Simulation summary

hexagonal GeSi (P6_3/mmc) / PBE / formation energy: 0.38 eV/atom
orthorhombic CaCO3 (calcium carbonate) (Pnma) / SCAN (remark: doubtful: it includes the strain energy of another functional's geometry) / formation energy: -2.49 eV/atom [measured: formation enthalpy -1207 kJ/mol, or -2.502 eV/atom (orthorhombic)]
tetragonal Nb-Ta-Co compound NbTaCo2 (P4/mmm) / r2SCAN+rVV10 (remark: doubtful: it includes the strain energy of another functional's geometry) / formation energy: -0.18 eV/atom
orthorhombic Ge3N8Si3 (Imm2) / PET-OMat-S+D3(BJ) (machine-learned potential) / formation energy: -0.64 eV/atom
tetragonal strontium tin lead oxide (Sr2SnPbO6) (I4/m) / PBEsol / formation energy: -2.06 eV/atom
monoclinic tin zinc oxide (SnZnO2) (C2/m) / r2SCAN+D3(BJ) / formation energy: -1.20 eV/atom
tetragonal Ge2SiSn (P-4m2) / r²SCAN / formation energy: 0.07 eV/atom
monoclinic NbS4Se4Sn3 (Pm) / LDA / formation energy: -0.43 eV/atom
Ta3Hf4ZrSi8 (Pmm2) / PBE / formation energy: -0.37 eV/atom
rhombohedral silver sodium chloride (AgNaCl2) (R-3m) / PBE (remark: doubtful: it includes the strain energy of another functional's geometry) / formation energy: -1.14 eV/atom
tetragonal Pb5S3Te2 (I4/mmm) / PBE / formation energy: -0.45 eV/atom
monoclinic C5NZr6 (C2/m) / optB88-vdW (remark: doubtful: it includes the strain energy of another functional's geometry) / formation energy: -1.20 eV/atom
monoclinic HfN8Si5 (Pm) / rev-vdW-DF2 (remark: doubtful: it includes the strain energy of another functional's geometry) / formation energy: -1.21 eV/atom
monoclinic titanium niobium nitride (Ti5Nb2N7) (C2/m), C2/m configuration, 38% heteroatomic pairs / PET-OMat-S (machine-learned potential) / formation energy: -1.54 eV/atom
hexagonal zirconium titanium nitride (ZrTiN2) (P-6m2), initial symmetry P3m1 / PBE / formation energy: -1.60 eV/atom
Ba2NbPbO6 (P4/mmm) / vdW-DF-C09 / formation energy: -2.72 eV/atom
monoclinic magnesium titanium selenide (MgTiSe3) (Cm) / r²SCAN / formation energy: -1.24 eV/atom
Ca2Mg4PBi3 (Cm) / PET-MAD-S 1.6+D3(BJ) (machine-learned potential) / formation energy: -0.78 eV/atom
orthorhombic indium sodium sulfide (InNa3S2) (Pmmm) / LDA / formation energy: -0.68 eV/atom
Li2NiOF2 (P4/nmm) / PBE+U / formation energy: -2.51 eV/atom
MoCo2B4 (Immm) / PBE / formation energy: -0.41 eV/atom
rhombohedral Hf-Zr-W-Mo compound HfZrWMo3 (R3m) / PBE (remark: doubtful: it includes the strain energy of another functional's geometry) / formation energy: -0.14 eV/atom
Na2BiVO6 (R3) / PBE / formation energy: -1.58 eV/atom
orthorhombic As2Ga3InSb2 (Cmm2) / PBE+D3 / formation energy: -0.21 eV/atom